## h-BN [P63/mmc], Be on B's site next to C on B's site, at the measured lattice, charge -1, spin 1/2, about Cs symmetry, nucleus: B with 3 N at 1.44 to 1.45 Å, 2.47 Å from the atom with the most spin
HSE06 results
remark: in a test radical the isotropic part was over 25% off the all-electron value
principal ¹¹B hyperfine value (smallest in size): -0.35 MHz
principal ¹¹B hyperfine value (middle in size): 1.57 MHz
principal ¹¹B hyperfine value (largest in size): 7.64 MHz
core-polarization part of the isotropic ¹¹B hyperfine coupling: -4.12 MHz